[PBE] Cr4AlSnC2 in P-6m2, +1.2% (0001) biaxial strain: electronic DOS in a window of about ±0.2 eV centered on the Fermi energy = 0.767 states/eV per atom, degree of spin polarisation around E_F = 16.77 %, largest local magnetic moment (spin contribution) = 1.138 Bohr magnetons
[LDA] CoFe in Cmmm, uniaxially strained by +0.75% along [001]: electronic DOS in a window of about ±0.2 eV centered on the Fermi energy = 0.963 states/eV per atom, mean Fermi velocity ⟨v_F⟩ = 3.402 10⁵ m/s, degree of spin polarisation around E_F = -64.18 %, largest local magnetic moment (spin contribution) = 2.545 Bohr magnetons, E_strained − E_unstrained = 0.509 meV atom⁻¹, stress along the uniaxial loading direction (positive for tension) = 2.093 GPa; vs experiment: unstrained CoFe (ordered CsCl type, Pm-3m): ordered moment = 3.05 μB (for Fe, approximate)
[LDA] RuCo2Si6 in P-3m1, +2% (11-20) biaxial strain: electronic DOS in a window of about ±0.2 eV centered on the Fermi energy = 0.373 states/eV per atom, mean biaxial stress (tension positive) = 5.087 GPa
[PBEsol] ordered Si0.5Ge0.5 in P6_3/mmc: electronic DOS in a window of about ±0.2 eV centered on the Fermi energy = 0.365 states/eV per atom, mean Fermi velocity ⟨v_F⟩ = 11.18 10⁵ m/s, E − E(Cm) = 256.7 meV atom⁻¹
[r2SCAN] FeCoPdNi in Pmmm, -3% (100) biaxial strain: electronic DOS in a window of about ±0.2 eV centered on the Fermi energy = 0.469 states/eV per atom, degree of spin polarisation around E_F = -44.03 %, largest local magnetic moment (spin contribution) = 3.120 Bohr magnetons
[PBE] Hf6CoBi2 in P-62m, -1.5% (0001) biaxial strain: electronic DOS in a window of about ±0.2 eV centered on the Fermi energy = 0.703 states/eV per atom, E_strained − E_unstrained = 6.533 meV atom⁻¹, mean biaxial stress (tension positive) = -3.190 GPa
[PBE] VNbTe5 in Amm2: electronic DOS in a window of about ±0.2 eV centered on the Fermi energy = 0.522 states/eV per atom, degree of spin polarisation around E_F = 34.40 %, largest local magnetic moment (spin contribution) = 1.878 Bohr magnetons
[PW91] zirconium monoarsenide in Fm-3m: electronic DOS in a window of about ±0.2 eV centered on the Fermi energy = 0.509 states/eV per atom, mean Fermi velocity ⟨v_F⟩ = 7.279 10⁵ m/s, G_H = 61.20 GPa, Young's modulus (Voigt–Reuss–Hill average) = 157.4 GPa, second-order elastic constant C11 = 295.8 GPa, second-order elastic constant C12 = 36.20 GPa
[LDA] TlSrHg2 in Fm-3m, lattice fixed to that of NaSrHg2: electronic DOS in a window of about ±0.2 eV centered on the Fermi energy = 0.447 states/eV per atom, mean Fermi velocity ⟨v_F⟩ = 9.726 10⁵ m/s
[PBEsol] NbOsCo3Cu3 in P-4m2: electronic DOS in a window of about ±0.2 eV centered on the Fermi energy = 1.091 states/eV per atom, degree of spin polarisation around E_F = -16.12 %, largest local magnetic moment (spin contribution) = 0.881 Bohr magnetons
[PBE] RuCo5 in Amm2, +1.5% (100) biaxial strain: electronic DOS in a window of about ±0.2 eV centered on the Fermi energy = 1.105 states/eV per atom, degree of spin polarisation around E_F = -16.18 %, largest local magnetic moment (spin contribution) = 1.688 Bohr magnetons
[PBE] antiperovskite Co3InN, uniaxially strained by +2% along [111], zero transverse strain: electronic DOS in a window of about ±0.2 eV centered on the Fermi energy = 0.578 states/eV per atom, degree of spin polarisation around E_F = -43.80 %, largest local magnetic moment (spin contribution) = 0.987 Bohr magnetons, E_strained − E_unstrained = 3.903 meV atom⁻¹, stress along the uniaxial loading direction (positive for tension) = 6.002 GPa
[r2SCAN] AlNbRu6 in P4/mmm, +1.2% (001) biaxial strain: electronic DOS in a window of about ±0.2 eV centered on the Fermi energy = 1.275 states/eV per atom, E_strained − E_unstrained = 3.361 meV atom⁻¹, mean biaxial stress (tension positive) = 3.015 GPa
[PBEsol] ZrSnSe4 in P2/m: electronic DOS in a window of about ±0.2 eV centered on the Fermi energy = 0.245 states/eV per atom
[LDA] NbSi in Cmmm: electronic DOS in a window of about ±0.2 eV centered on the Fermi energy = 0.516 states/eV per atom
[rev-vdW-DF2] NbMoSSe3 in P3m1, +0.5% (0001) biaxial strain: electronic DOS in a window of about ±0.2 eV centered on the Fermi energy = 0.468 states/eV per atom, E_strained − E_unstrained = 0.577 meV atom⁻¹, mean biaxial stress (tension positive) = 1.034 GPa
[rev-vdW-DF2] ScBN2 in Cmm2, lattice fixed to that of AlBN2: electronic DOS in a window of about ±0.2 eV centered on the Fermi energy = 0.204 states/eV per atom, mean Fermi velocity ⟨v_F⟩ = 5.153 10⁵ m/s
[PW91] lanthanum diiodide, freestanding sheet, in-plane ε_xx = ε_yy = +3.2%: electronic DOS in a window of about ±0.2 eV centered on the Fermi energy = 0.494 states/eV per atom, E_strained − E_unstrained = 21.50 meV atom⁻¹, avg. in-plane σ_2D (tension > 0) = 1.773 N/m
[PBEsol] TaNb2C3 in Immm, uniaxially strained by -2.25% along [001], zero transverse strain: electronic DOS in a window of about ±0.2 eV centered on the Fermi energy = 0.324 states/eV per atom, E_strained − E_unstrained = 11.50 meV atom⁻¹, stress along the uniaxial loading direction (positive for tension) = -14.99 GPa
[LDA] PtNi3Si4 in R3, at 3 GPa: electronic DOS in a window of about ±0.2 eV centered on the Fermi energy = 0.362 states/eV per atom
[r2SCAN] TaVCo6 in P-6m2, at 4 GPa: electronic DOS in a window of about ±0.2 eV centered on the Fermi energy = 0.787 states/eV per atom
[PBEsol] Li7Mg in P-6m2: electronic DOS in a window of about ±0.2 eV centered on the Fermi energy = 0.493 states/eV per atom
[WC] EuGe2-type CaSi2 in P-3m1, -2.25% biaxial strain in the (11-20) plane: electronic DOS in a window of about ±0.2 eV centered on the Fermi energy = 0.217 states/eV per atom, mean Fermi velocity ⟨v_F⟩ = 6.429 10⁵ m/s
[r2SCAN] magnesium germanium nitride in P-6m2 (remark: doubtful): electronic DOS in a window of about ±0.2 eV centered on the Fermi energy = 0.061 states/eV per atom